Simulation summary

Y$_2$Mg$_3$Ag$_2$ (C2/m, no. 12), (3 1 $\bar{1}$) surface plane, outermost layer Ag, subsurface Y by r2SCAN → outward displacement of the outermost Ag atoms relative to the slab centre -0.05 Å
LaOI (lanthanum oxyiodide) (P4/nmm, no. 129), (0 0 1) surface plane, outermost layer I, subsurface La by r2SCAN+rVV10 → outward displacement of the outermost I atoms relative to the slab centre 0.02 Å
Zr$_2$Cr$_4$Si$_5$ (Ibam, no. 72), (1 0 1) surface plane, outermost layer Si, subsurface Zr and Si by r2SCAN → outward displacement of the outermost Si atoms relative to the slab centre -0.20 Å
BiCu$_3$Se$_4$ (I$\bar{4}$2m, no. 121), (1 0 2) surface plane, outermost layer Se, subsurface BiCu$_3$Se$_2$ by r2SCAN → outward displacement of the outermost Se atoms relative to the slab centre -0.21 Å
YWO$_4$ (Cmmm, no. 65), (1 1 1) surface plane, outermost layer O, subsurface O and YW by r2SCAN+U → outward displacement of the outermost O atoms relative to the slab centre -0.20 Å
MgNb$_2$S$_4$ (Pnnm, no. 58), (0 1 0) surface plane, outermost layer half a plane of Mg, subsurface 2 S by r2SCAN → outward displacement of the outermost Mg atoms relative to the slab centre -0.32 Å
NaInI$_4$ (sodium tetraiodoindate) (P2$_1$/c, no. 14), (0 0 1) surface plane, outermost layer I, subsurface I and Na by r2SCAN+rVV10 → outward displacement of the outermost I atoms relative to the slab centre 0.08 Å
Ag$_2$BeSnSe$_4$ (I$\bar{4}$2m, no. 121), (0 0 1) surface plane, outermost layer half a plane of Ag, subsurface 2 Se by r2SCAN+rVV10 → outward displacement of the outermost Ag atoms relative to the slab centre -1.12 Å
NaCdVO4 (Cmcm), (110) surface, ending in half a plane of Cd over O by r2SCAN → outward displacement of the outermost Cd atoms relative to the slab centre -0.95 Å
Rb2Gd4Cu4S9 (C2/m), (20-1) surface, ending in S over S and Cu by r2SCAN → outward displacement of the outermost S atoms relative to the slab centre -0.13 Å
nitratine (sodium nitrate), (10$\bar{1}$4) surface plane, outermost layer O, subsurface NaNO by r2SCAN → outward displacement of the outermost O atoms relative to the slab centre -0.03 Å
MgSnAsP (Cc, no. 9), (0 1 0) surface plane, outermost layer SnAsP, subsurface Mg by r2SCAN+rVV10 → outward displacement of the outermost As atoms relative to the slab centre 0.15 Å, outward displacement of the outermost P atoms relative to the slab centre 0.28 Å, outward displacement of the outermost Sn atoms relative to the slab centre -0.45 Å
CaC$_2$ (calcium acetylide) (I4/mmm, no. 139), (0 0 1) surface plane, outermost layer C, subsurface Ca by r2SCAN → outward displacement of the outermost C atoms relative to the slab centre -0.13 Å
LiNiH$_3$ (Pm$\bar{3}$m, no. 221), (1 1 0) surface plane, outermost layer half a plane of H, subsurface LiNiH by r2SCAN → outward displacement of the outermost H atoms relative to the slab centre -0.23 Å
CsCl-type ZrPd, (1 0 0) surface plane, outermost layer half a plane of Pd, subsurface Zr by r2SCAN → outward displacement of the outermost Pd atoms relative to the slab centre -0.23 Å
Ni$_2$AuSn$_4$ (R$\bar{3}$m, no. 166), (0001) surface plane, outermost layer Sn, subsurface Ni by r2SCAN → outward displacement of the outermost Sn atoms relative to the slab centre -0.04 Å